Calculated properties

formula, system, method, remark, result
clean Co(0001) surface, "reaction HfCl4 → HfCl3* + Cl* at a full inhibitor layer of ethanol (bound by EtOH → C2H5O* + ½ H2; 5.4 per nm²), less one molecule per cell,, surface cell area 1.47 nm², p = 10 Pa", transition-state theory on optB88-vdW//r2SCAN+rVV10, "not checked against measurements; from a constrained structure, not a true saddle; the inhibitors move aside, over an unknown barrier; the reference layer relaxed to a lower form; the top may be a constrained point on the way into the layer; with estimated vibrations", "log10 of net reaction events per site per second at 150 °C, disregarding competing reactions -1.4; log10 of net reaction events per site per second at 250 °C, disregarding competing reactions -1.2; log10 of net reaction events per site per second at 350 °C, disregarding competing reactions -1.4"
"Si(100)-(2×1), with one H on each dimer atom, carrying the product of Si-H* + Ru(tmm)(CO)3 → Si-Ru(CO)3(tmm·H)*", "reaction Ru(CO)3(tmm·H)* + H2 → Ru(CO)2(tmm·H)(H2)* + CO, 1.18 nm² cell, gas at 10 Pa", transition-state theory on r2SCAN+rVV10, "not checked against measurements; from a constrained structure, not a true saddle; the precursor's own reaction is doubtful; with estimated vibrations", "log10 of the attempt frequency for reaction from the adsorbed state in s⁻¹ at 250 °C 10.2; log k (base 10, k in s⁻¹) for the surface reaction from the adsorbed state at 250 °C -3.3"
hydroxylated (0001) surface of wurtzite ZnO with 5.6 bridging OH groups per nm², "reaction HfCl4 → HfCl3* + Cl* at a full inhibitor layer of aniline (bound by aniline + OH* → C6H6N* + H2O; 4.9 per nm²), less one molecule per cell,, surface cell area 1.44 nm², p = 10 Pa", transition-state theory on r2SCAN+rVV10, "not checked against measurements; a product has no bond to the surface, and might desorb; a surface atom is drawn up, over an unknown barrier; from a constrained structure, not a true saddle; other bonds change too; the polar slab has an unscreened field; the top may be a constrained point on the way into the layer; with estimated vibrations", "log10 of net reaction events per site per second at 150 °C, disregarding competing reactions -6.6; log10 of net reaction events per site per second at 250 °C, disregarding competing reactions -5.5; log10 of net reaction events per site per second at 350 °C, disregarding competing reactions -4.8"
"clean CoSi₂(111) whose top three atomic planes are Si, Co and Si, in that order", "MoCl5 adsorbed on a full inhibitor layer of (dimethylamino)trimethylsilane (bound by SiMe3(NMe2) → SiC5H14N* + H*; 2.7 per nm²), 1.10 nm² supercell", optB88-vdW//r2SCAN+rVV10, "not checked against measurements; the adsorbed precursor is ionized, so this holds only at about one per cell", "molecular adsorption energy, E(surface + molecule) − E(surface) − E(molecule) -1.27 eV"
a-HfO₂ (6.7 OH/nm²), "reaction O-H* + HfCp(NMe2)3 → O-Hf(C5H5)(NMe2)2* + HNMe2 (HfCp(NMe2)3 = (cyclopentadienyl)tris(dimethylamido)hafnium) at a full inhibitor layer of 1,3-dimethylimidazol-2-ylidene (bound by IMe + H* → C5H9N2*; 0.8 per nm²), surface cell area 1.19 nm², p = 10 Pa", transition-state theory on ωB97M-V//r2SCAN+rVV10, "not checked against measurements; from a constrained structure, not a true saddle; one patch of a glass that a learned potential made; the rate leaves out the wait in a deeper state, so may be far too fast; the top may be a constrained point on the way into the layer; with estimated vibrations", "log10 of net reaction events per site per second at 250 °C, disregarding competing reactions 3.2; log10 of net reaction events per site per second at 350 °C, disregarding competing reactions 1.8"
"methylated amorphous SiO2 (a model of SiOCH), with 2.8 Si-CH3 and 1.4 OH per nm², carrying the product of O-H* + CoCp(CO)2 → O-Co(CO)2* + CpH", "reaction Co(CO)2* + H2 → CoH(CO)2* + H* (with that H on an atom that held the fragment), 1.45 nm² cell", r2SCAN+rVV10, not checked against measurements; one patch of a glass that a learned potential made; the slab may have a lower form, transition-state energy relative to the adsorbed state 0.47 eV
a-Al₂O₃ (7.2 OH/nm²), "reaction MoF6 → MoF5* + F* at a full inhibitor layer of ethanol (bound by EtOH + OH* → C2H5O* + H2O; 5.4 per nm²), less one molecule per cell,, surface cell area 1.11 nm², p = 10 Pa", transition-state theory on HSE06-D3(BJ)//r2SCAN+rVV10, "not checked against measurements; one patch of a glass that a learned potential made; the inhibitors move aside, over an unknown barrier; the slab has a lower form; with estimated vibrations", "log k (base 10, k in s⁻¹) for the surface reaction from the adsorbed state at 400 °C 2.6"
bare c-TaN(100) (distorted), "reaction BuSH → SH* + C4H9* (BuSH = butanethiol), 1.54 nm² supercell", r2SCAN+rVV10, this method missed its lab check on barriers; a structure isn't fully relaxed; its electronic state is in doubt; the ideal slab's distortion is peculiar to this cell, transition-state energy relative to the adsorbed state 0.79 eV; ΔE‡ relative to the separated reactants -0.58 eV
bare W(110), "reaction MoCl5 → MoCl4* + Cl* at a full inhibitor layer of (3-aminopropyl)triethoxysilane (bound by APTES → SiC7H18NO2* + C2H5O*; 1.3 per nm²), less one molecule per cell,, 1.48 nm² cell, gas at 10 Pa", transition-state theory on rev-vdW-DF2//r2SCAN+rVV10, "not checked against measurements; its electronic state is in doubt; other bonds change too; the product can fall back, so it assumes a further step that takes 1 s; with estimated vibrations", "log10 of net reaction events per site per second at 250 °C, disregarding competing reactions 3.8; log10 of net reaction events per site per second at 400 °C, disregarding competing reactions 3.3; log10 of net reaction events per site per second at 550 °C, disregarding competing reactions 2.9"
bare Mo(110), "reaction [C4H9S]* + ZnEt2 → Et* + [C4H9S]ZnEt (ZnEt2 = diethylzinc) at a full inhibitor layer of butanethiol (bound by BuSH → C4H9S* + ½ H2; 5.9 per nm²), 1.54 nm² cell, gas at 10 Pa", transition-state theory on optB88-vdW//r2SCAN+rVV10, "not checked against measurements; from a constrained structure, not a true saddle; the products lie above the transition state; the top may be a constrained point on the way into the layer; with estimated vibrations", "log k (base 10, k in s⁻¹) for the surface reaction from the adsorbed state at 250 °C -12.7"
"TiN(111) capped by 1 ML O in the next-layer N positions, with one in three O bearing H", "reaction Ru(cymene)(chd) → C16H21Ru* + H* (by C-H scission; Ru(cymene)(chd) = (1,3-cyclohexadiene)(p-cymene)ruthenium), 0.93 nm² supercell", RPBE//r2SCAN+rVV10, not checked against measurements, reaction energy from the separated reactants to the adsorbed products 2.96 eV
"amorphous WO3 with 4.1 OH per nm² (a model of tungsten's native oxide), carrying the product of O-H* + RuCpEt(CO)2 → O-Ru(C5H5)(CO)2* + C2H6", "reaction Ru(C5H5)(CO)2* + H2 → RuH(C5H5)(CO)2* + H* (with that H on an atom that held the fragment, and then RuC7H6O2 leaves to the gas), 1.46 nm² supercell", r2SCAN+rVV10, not checked against measurements; one patch of a glass that a learned potential made; the precursor's own reaction is doubtful, "transition-state energy relative to the adsorbed state 1.18 eV; ΔE‡ relative to the separated reactants 1.08 eV; reaction energy before product desorption, relative to the separated reactants, with the surface annealed -0.22 eV; reaction energy from the separated reactants to the separated products, with the surface annealed 0.65 eV; by-product desorption energy 0.87 eV"
"native cobalt oxide, modelled as wurtzite CoO(0001) with 5.7 bridging OH/nm²", "HfCl4 adsorbed on a full inhibitor layer of (dimethylamino)trimethylsilane (bound by SiMe3(NMe2) + H* → SiC3H9* + C2H7N; 2.8 per nm²), 1.40 nm² supercell", r2SCAN+rVV10, not checked against measurements, "molecular adsorption energy, E(surface + molecule) − E(surface) − E(molecule) -0.34 eV"
"hydroxylated monoclinic ZrO2(-111), with 4.5 bridging OH per nm², carrying the product of O-H* + Mo(NtBu)2(NMe2)2 → O-Mo(NtBu)2(NMe2)* + HNMe2", "H2 adsorbed, 1.33 nm² supercell", r2SCAN+rVV10, not checked against measurements, "molecular adsorption energy, E(surface + molecule) − E(surface) − E(molecule) -0.09 eV"
clean Cu(100) surface, "reaction Ru(tmm)(CO)3 → Ru(tmm)(CO)2* + CO* (Ru(tmm)(CO)3 = tricarbonyl(trimethylenemethane)ruthenium) at a full inhibitor layer of aniline (bound by aniline → C6H6N* + ½ H2; 3.9 per nm²), less one molecule per cell,, 1.01 nm² supercell", r2SCAN+rVV10, "the inhibitors move aside, over an unknown barrier", d(Ru–C) of the reacting pair at the TS 2.59 Å; d(Ru–Cu) of the reacting pair at the TS 2.68 Å; d(C–Cu) of the reacting pair at the TS 1.87 Å
a-MoO₃ with 4.1 OH/nm² (Mo native oxide model), "reaction [C2H5O]* + MoO2Cl2 → Cl* + [C2H5O]MoO2Cl at a full inhibitor layer of ethanol (bound by EtOH + OH* → C2H5O* + H2O; 3.4 per nm²), 1.46 nm² supercell", rev-vdW-DF2//r2SCAN+rVV10, not checked against measurements; one patch of a glass that a learned potential made, reaction energy from the separated reactants to the adsorbed products -0.51 eV; reaction energy from the separated reactants to the separated products 0.14 eV
clean Ru(0001) surface, "reaction TiCl4 → TiCl4* (between the inhibitors) at a full inhibitor layer of bis(dimethylamino)dimethylsilane (bound by SiMe2(NMe2)2 → SiC6H17N2* + ½ H2; 1.9 per nm²), surface cell area 1.57 nm², p = 10 Pa", transition-state theory on r2SCAN+rVV10, "not checked against measurements; from a constrained structure, not a true saddle; other bonds change too; the inhibitors move aside, over an unknown barrier; the top may be a constrained point on the way into the layer; with estimated vibrations", log10(k_rev/s⁻¹) at 250 °C -0.3
"Cu2O(100) with 5.6 bridging OH per nm² (a model of copper's native oxide), carrying the product of MoCp2H2 → MoH(C5H5)2* + H*", "H2 adsorbed, 1.43 nm² cell", r2SCAN+rVV10, -, shortest distance from the molecule's H to the surface's O 2.62 Å; net Bader charge on the adsorbed molecule -0.01 e
bare Cu(111) relative to amorphous Al₂O₃ carrying F at 7.2 nm⁻², "initial uptake of tetrakis(tert-butoxo)hafnium with no inhibitor, precursor supplied at 10 Pa", transition-state theory on r2SCAN+rVV10 (no better than guessing on published processes), "this method missed its lab check on sticking probabilities; first steps on ideal surfaces, not a film's selectivity; one patch of a glass that a learned potential made; the slab has a lower form; this approach missed its lab check on selectivity; uptake on fluorinated Al2O3 may be too high", log10 of the uptake rate on Cu(111) over that on fluorinated Al₂O₃ at 150 °C 0.0; log10 of the uptake rate on Cu(111) over that on fluorinated Al₂O₃ at 250 °C -1.0
Ru(0001) surface covered by disordered RuO₂ with 3.8 OH/nm² (Ru native-oxide model), "reaction O-H* + HfCpCl3 → O-HfCl3* + CpH (HfCpCl3 = trichloro(cyclopentadienyl)hafnium), 1.57 nm² supercell", r2SCAN+rVV10, a structure isn't fully relaxed; one patch of a glass that a learned potential made, Bader charge of the reacting H atom at the transition state 0.41 e; Bader charge of the reacting Hf atom at the transition state 2.50 e
"amorphous TiO2 with 4.1 OH per nm², carrying the product of O-H* + Ru(C6H6)(chd) → O-Ru(C6H6)(chd·H)*", "H2 adsorbed, 1.46 nm² cell", HSE06-D3(BJ)//r2SCAN+rVV10, not checked against measurements; one patch of a glass that a learned potential made, "molecular adsorption energy, E(surface + molecule) − E(surface) − E(molecule) -0.12 eV"
a-InGaZnO₄ (6.9 OH/nm²), "reaction Hf(NEtMe)4 → Hf(NEtMe)3* + NEtMe* (Hf(NEtMe)4 = tetrakis(ethylmethylamido)hafnium), surface cell area 2.33 nm², p = 10 Pa", transition-state theory on HSE06-D3(BJ)//r2SCAN+rVV10, r2SCAN+rVV10 missed its lab check on sticking probabilities; a higher saddle may lie on the way; a lower path may exist; includes a rearrangement of the surface; one patch of a glass that a learned potential made; the adsorbed molecule has a nearly broken bond; the slab has a lower form; with estimated vibrations, "log k (base 10, k in s⁻¹) for the surface reaction from the adsorbed state at 250 °C 2.6"
2×1 reconstruction of the Si₀.₅Ge₀.₅ (100) surface terminated with one hydrogen per dimerized atom, "reaction Ge-H* + B2H6 → Ge-B2H5* + H2, 1.22 nm² supercell", ωB97M-V//r2SCAN+rVV10, r2SCAN+rVV10 missed its lab check on barriers; one random arrangement of the alloy; other bonds change too, transition-state energy relative to the adsorbed state 1.46 eV; ΔE‡ relative to the separated reactants 1.19 eV
bare (001) face of TiSi₂ in the C54 structure (Strukturbericht notation), "reaction C5H7O2* + H2O → Hacac + OH* at a full inhibitor layer of acetylacetone (enol) (bound by Hacac → C5H7O2* + H*; 2.6 per nm²), 1.57 nm² supercell", optB88-vdW//r2SCAN+rVV10, r2SCAN+rVV10 missed its lab check on layers' densities and losses; a structure isn't fully relaxed; the slab has a lower form, reaction energy from the separated reactants to the adsorbed products -0.19 eV; by-product desorption energy 1.75 eV
a-Si₃N₄ with 4.3 F/nm² and 4.3 NH/nm², "reaction Mo(PhEt)2 → Mo(PhEt)* + PhEt (Mo(PhEt)2 = bis(ethylbenzene)molybdenum), 1.16 nm² supercell", rev-vdW-DF2//r2SCAN+rVV10, "r2SCAN+rVV10 missed its lab check on barriers; a lower path may exist; crowded by its periodic images; from a constrained structure, not a true saddle; its edge-sharing tetrahedra may be unusually reactive; one patch of a glass that a learned potential made; the slab has a lower form", transition-state energy relative to the adsorbed state 1.94 eV